Computed values

Within rev-vdW-DF2, Ba4SeS2Te [Pmmm] is found to have a mixing enthalpy with respect to Pmmm Ba4Se3Te and Pmmm Ba4S3Te of 16.72 meV atom⁻¹.